First-principles data

Crystal; Symmetry; System; Theory; Remark; Result
reaction NiCp(NO)* → Ni(NO)* + (Cp)* on Al/Ni-terminated NiAl(110) precovered with 2.1 CH3CH(CH2)CH3 per nm²; -; A = 0.94 nm²; harmonic transition-state theory on rev-vdW-DF2; "this method missed its lab check on clean surfaces' barriers; a lower path may have been missed; DFT didn't follow the whole path; may be too fast, as any rise to the separated fragments isn't counted"; "log10 of the forward rate constant in s⁻¹ (200 °C) -11.0; log10 of the forward rate constant in s⁻¹ (300 °C) -6.7; log10 of the forward rate constant in s⁻¹ (400 °C) -3.6; log10 of the reaction probability per collision from the gas (300 °C, if the layer doesn't block it) -4.5"
amorphous CaMgSi2O6; -; one H2 molecule; transition-state theory on PBE0-D3(BJ) on r²SCAN+rVV10 geometries; "not checked against measurements; a learned potential made the glass; uncertain by an order of magnitude or more; a real film may be far more permeable; in some cells a lower path may be missing, or one of the path's saddles is unconfirmed, so the barrier may be too low"; "log10 of the permeability in mol/(m s Pa) (dilute gas, 25 °C, median over 5 cells) -30.1; log10 of the permeability in mol/(m s Pa) (dilute gas, 200 °C, median over 5 cells) -24.1; log10 of the permeability in mol/(m s Pa) (dilute gas, 400 °C, median over 5 cells) -21.0; log10 of the permeability in mol/(m s Pa) (dilute gas, 900 °C, median over 5 cells) -17.9"
m-hafnium oxide; -; (Sc_Hf + W_Hf) complex, charge +2, spin 1/2, about C1 symmetry, nucleus: Sc with 7 O at 2.09 to 2.30 Å, part of the defect, 2.18 Å from the atom with the most spin; DD-PBE0 on HSE06 geometries; -; net spin on the atom (in its Voronoi cell) -0.007 electrons
MgO(100), clean surface; -; band of the O-Si stretch of Si bonded to three C and O (one mode per cell) at the reacting site after the step SiMe3(NMe2) → SiMe3* + NMe2*, simulation cell of 1.4 nm²; rev-vdW-DF2; "such values missed their lab check in r2SCAN+rVV10; the product may have lower forms"; harmonic wavenumber 708 cm-1
wurtzite ZnO; P63mc; Ag on Zn's site next to Sn on Zn's site, charge +2, spin 1/2, about C1 symmetry, nucleus: O with 3 Zn at 1.95 to 2.00 Å and 1 Ag at 2.03 Å, 2.03 Å from the atom with the most spin; HSE06; -; "principal ¹⁷O hyperfine value (smallest in size) 5.00 MHz; principal ¹⁷O hyperfine value (middle in size) 5.09 MHz; principal ¹⁷O hyperfine value (largest in size) -90.4 MHz; core-polarization part of the isotropic ¹⁷O hyperfine coupling 27.4 MHz"
Si–O bond breaking by H2O in the presence of assisting H₃PO₄ in aqueous solution for Si(C₃H₇)(OH)₂–OSiH₃, a cluster model of a low-k film or silane monolayer; -; plus 3 explicit H2O, etchant conc. 1 M, proceeding associatively; PBE0-D3(BJ)/SMD//B3LYP-D4; this method missed its lab check; Gibbs energy of the product complex relative to the separated reactants (25 °C) 24.0 kJ/mol
amorphous SiO₂ with Si-CH₃ at a density of 4.1 nm⁻²; -; one impact of a neutral 25 eV Xe atom, normal incidence, aimed 0.1 Å from the highest Si atom, on a line passing 1.28 Å from H 1.7 Å above the top and 1.40 Å from C 0.8 Å above the top, slab at 0 K; r²SCAN molecular dynamics; "the total energy wasn't well conserved; one trajectory, not a mean; a learned potential made the glass"; "greatest recoil energy of any of the slab's O atoms 2.64 eV; greatest recoil energy of any of the slab's Si atoms 3.30 eV; greatest recoil energy of any of the slab's C atoms 2.11 eV; greatest recoil energy of any of the slab's H atoms 0.33 eV"
monoclinic zirconia; P2₁/c, #14; Ga_Zr, net magnetization 2 μB (q = +1), 1 μB (q = 0), metastable geometry for q = +1; HSE06; "the same atoms are lower as another defect; the host itself traps this carrier about as well"; "transition level above valence band (+1/0) 0.41 eV; transition level below conduction band (+1/0) 4.88 eV"
substitutional In on an Hf site near the amorphous HfO₂/amorphous In₂O₃ interface; -; within a-HfO₂, 2.2 Å beyond interface 1, first shell of 6 O; TASK; "one site in one model; shallow levels aren't counted"; "stable charge with the Fermi level at the VBM of amorphous In2O3 1 e; stable charge with the Fermi level at the CBM of amorphous In2O3 -1 e"
aqueous cleavage of the Hf-O bond of Hf(OH)₃-OTi(OH)₃ (a cluster model of doped or mixed HfO₂) by H₃PO₄; -; with 3 extra explicit water molecules and 1 M etchant, route where the new group first attaches to the metal; ωB97M-V/SMD//B3LYP-D4; "this method missed its lab check; the change with temperature is unreliable; the metal has fewer neighbors than in many solids, so may react far more easily than its film; the metal may hold too few waters; ωB97M-V's barriers on metals are below measured ones; forms with a further bridge, which can be much lower, were left out"; "Gibbs energy barrier at 80 °C (largest rise from the reactants or any minimum reached first) 70.4 kJ/mol; log10 of the Eyring rate per bond in s⁻¹ (80 °C, 1 mol/L of etchant) 2.5; Gibbs energy barrier at 160 °C (largest rise from the reactants or any minimum reached first) 73.8 kJ/mol; log10 of the Eyring rate per bond in s⁻¹ (160 °C, 1 mol/L of etchant) 4.1"
hexagonal Co (cobalt); P6₃/mmc, #194; suspended 1.19 nm diameter [101̄0]-oriented nanowire, 46 atoms in one repeat length; PBEsol; not checked against measurements; "excess energy over the bulk crystal (0 K) 0.657 eV/atom; excess energy per nominal surface area (0 K) 3.04 J/m²"
AlN (aluminum nitride); -; Ti_Al, charge -1, spin 1, about C3v symmetry, nucleus: N with 3 Al at 1.83 to 1.85 Å and 1 Ti at 2.07 Å, 2.07 Å from the atom with the most spin, mean of 3 alike; r²SCAN on HSE06 geometries; -; "quadrupole coupling eQVzz/h of ¹⁴N -0.62 MHz; net spin on the atom (in its Voronoi cell) 0.046 electrons"
anatase (titanium dioxide); -; N_O, net magnetization 0 μB (q = +1), 1 μB (q = 0), metastable geometry for q = +1; r2SCAN; "one charge is never the lowest (negative U); a lower electronic state was found; such barriers missed their lab check, and real ones can be far lower"; "classical capture barrier from the configuration-coordinate curves (electron capture at charge +1) 0.80 eV; Marcus capture barrier (electron capture at charge +1) 1.33 eV"
a-Si₃N₄ (4.3 F nm⁻², 4.3 NH nm⁻²); -; "etch step (*N)SiF3 + HF(g) + H2O(g) → *NH + H2O(g) + SiF4(g) (HF breaking the last Si-N back bond, with H2O as the proton's relay; once the site has reacted with 2 HF), reaction site: Si, initial bonds to F: 1.57, 1.57 and 1.58 Å, to N: 1.68 Å, bond broken: 1.68 Å, cell area: 1.16 nm²"; rev-vdW-DF2//r²SCAN+rVV10; "not checked against measurements; one patch of a glass that a learned potential made; one site of one small amorphous model; the reference surface relaxed to a lower form; the surface is metastable, as it has a lower form"; co-adsorption energy of both molecules before reaction (negative if bound) -1.08 eV
Si(110) covered with hydrogen except at the reacting site; -; band of the rock of SiH3 bonded to Si (2 modes per cell) at the reacting site before the step SiH3* → SiH* + H2(g) (at two bonded surface atoms (Si-SiH3 and Si-H)), simulation cell of 1.3 nm²; r²SCAN+rVV10; not checked against measurements; infrared intensity (per cell, field normal to the surface) 1.7 km/mol
an extra Ir atom in amorphous La2Hf2O7; -; charge +1, Fermi level at mid-gap, mean over cells' lowest sites; DD-PBE0 on r²SCAN geometries; "not checked against measurements; a learned potential made the glass"; solution energy (against a free Ir atom) -4.15 eV
F at the Σ5 (001) twist boundary in face-centred cubic Cu; -; 0.64 nm² per solute atom; PBEsol; the same calculation in r2SCAN missed its lab check; segregation energy from a substitutional site in bulk Cu (negative if bound) (most stable site) -0.69 eV
complex between the products W(CH₃O)₃F₃ and HF of the gas-phase W(CH₃O)₂F₄ + CH₃OH protolysis; -; multiplicity = 1; ωB97X-D3(BJ); -; "H-F distance (bond that the reaction forms) 0.95 Å; H-F Mayer bond order (bond that the reaction forms) 0.91"
HfO₂/SiO₂ on Si₀.₇₅Ge₀.₂₅(001) pseudomorphically strained to Si; -; "Hf atom (bonded to 6 O at 1.92 to 2.32 Å; 0.2 Å into the amorphous SiO2 from the SiO2/HfO2 interface nearest the channel's upper face) in a stack"; PBEsol ΔSCF on HSE06 geometries; "atoms' shifts narrowly missed their lab check; one small model of the interface; the alloy is an ordered stand-in; a final state kept from drawing electrons into an empty level; the frozen core made Hf's shifts 21% too large in test molecules; includes this model's interface dipole"; "core-level Hf 4f binding-energy shift (relative to the mean line inside the amorphous HfO2) 0.07 eV; initial-state part of the Hf 4f shift (relative to the mean line inside the amorphous HfO2) -0.20 eV; final-state (screening) part of the Hf 4f shift (relative to the mean line inside the amorphous HfO2) 0.27 eV"
SiO₂/Si₃N₄; -; "N atom (bonded to 3 Si at 1.71 to 1.75 Å; 2.8 Å from the defect's centre; 6.4 Å into the amorphous Si3N4 from the other interface) at an N vacancy (charge +1; 6.2 Å into the amorphous Si3N4 from the interface) in a stack"; r²SCAN ΔSCF on HSE06 geometries; "atoms' shifts narrowly missed their lab check; one small model of the interface"; core-level N 1s binding-energy shift (relative to the same atom without the defect) 0.31 eV
F–H bond scission in adsorbed HF on Rh(111) with a F precoverage of 11.9 × 10^14 cm⁻²; -; A = 1.01 nm²; optB88-vdW//rev-vdW-DF2; "not checked against measurements; an adsorbed state may be short-lived"; reaction energy (each species adsorbed separately) 2.38 eV
AlI₃ adsorbed on Al/Cu-terminated η2-CuAl (001) (b < c < a axis convention); -; -; optB88-vdW//rev-vdW-DF2; the same calculation in rev-vdW-DF2 missed its lab check; "adsorption energy (negative if bound) -2.61 eV; formation energy (against Al(s), HI(g) and H2(g)) -5.56 eV"
the sublimation Ag4(C6H14PSSe)4(s) → Ag4(C6H14PSSe)4(g) (C6H14PSSe has SMILES CC(C)P(=S)([Se-])C(C)C); -; molecular crystal, space group P21/c, 4 formula units per primitive cell, an ordered model of a disordered crystal; rev-vdW-DF2; "this method missed its lab check on differences between like compounds; this functional's sublimation energies depend on the pseudopotentials"; "static sublimation energy (no vibrations) 254.4 kJ/mol; sublimation enthalpy at 298 K (estimated as the static energy minus 2RT) 249.4 kJ/mol; energy to separate the crystal into unrelaxed molecules 269.5 kJ/mol; energy change of a free molecule on relaxing from its shape in the crystal -15.1 kJ/mol"
Ir(111)-(2×2)-O (fcc hollow, 1/4 ML); -; band of the scissor of CH2 bonded to C and Ir (one mode per cell) at the reacting site after the step Ru(EtCp)2 → C14H17Ru* + H* (Ru(EtCp)2 dissociates at a C-H bond of an ethyl's CH3), simulation cell of 1.0 nm²; rev-vdW-DF2; "not checked against measurements; the product may have lower forms"; infrared intensity (per cell, field normal to the surface) 0.0 km/mol
reactant complex of the gas-phase ligand exchange Rh(Me-amd)(CO)2 + Zn(C2H5)2 → Rh(C2H5)(CO)2 + Zn(Me-amd)(C2H5); -; "singlet; Me-amd: N,N'-dimethylacetamidinate"; PBE0-D3(BJ)//ωB97X-D3(BJ); not checked against measurements; enthalpy at 298 K relative to the separated reactants -42.5 kJ/mol
the transition state of the gas-phase oxidative addition NbCp(CO)3 + SiH2Cl2 → NbH(SiHCl2)Cp(CO)3; -; singlet path, step 2 of 2; ωB97X-D3(BJ); -; "Si-H distance (bond that the reaction breaks) 1.84 Å; Si-H Mayer bond order (bond that the reaction breaks) 0.28; Nb-Si distance (bond that the reaction forms) 2.57 Å; Nb-Si Mayer bond order (bond that the reaction forms) 0.78; Nb-H distance (bond that the reaction forms) 1.81 Å; Nb-H Mayer bond order (bond that the reaction forms) 0.50"
first transition state in the aqueous cleavage of the Ge-Ge bond of Ge(OH)-Ge at a corner of a ten-atom cage cut from germanium and capped with H, as on a (111) face (a cluster model of germanium) by water; -; "3 further explicit waters, in pure water, associative path; at this point: Ge-O forms and 2 H transfers"; ωB97M-V/SMD//B3LYP-D4; -; "Ge-Ge Wiberg bond order (bond to the leaving group) 0.77; intrinsic atomic orbital charge on the central Ge 0.62 e; intrinsic atomic orbital charge on the leaving Ge -0.03 e; Ge-O Wiberg bond order (forming bond) 0.33"
wurtzite GaN; P63mc; B on Ga's site next to interstitial F, charge -1, C3v symmetry, local vibrational mode: the 2nd highest of 7; RPBE at r²SCAN's lattice; -; harmonic wavenumber 816 cm-1
gaseous LaEt2(OH); -; name: diethyl(hydroxo)lanthanum; ωB97M-V//ωB97X-D3(BJ); -; "C 2p share of the orbital emptied by vertical ionization 67 %; La 5d share of the orbital emptied by vertical ionization 14 %; H 1s share of the orbital emptied by vertical ionization 8 %; root-mean-square radius of the orbital emptied by vertical ionization 1.6 Å"
clean Al(111) single-crystal surface; -; ordered monolayer of the thiol C6H6S (R-SH → RS* + ½ H2, R = phenyl), 4.84 molecules/nm², 2 per cell; optB88-vdW on rev-vdW-DF2 geometries; "this kind of calculation missed its lab check; such changes were mostly too negative; noisy by about 0.05 eV; a thicker slab binds a little more weakly"; change in work function on coating -0.74 eV
Pt_Si–H complex near the Si(001)/SiO₂ interface; -; z = 3.6 Å into Si, with z = 0 at interface 1; HSE06; one site in one model; net spin moment (charge state +1) 0.00 μB
the aqueous reaction H2O2 + ZrF3(NH2) → NH3 + ZrF3(OOH); -; undissociated molecules at 1 mol/L in pure water, no explicit solvent; ωB97M-V/C-PCM//B3LYP-D4; checked against only a few measurements; Gibbs energy of reaction at 25 °C -73.3 kJ/mol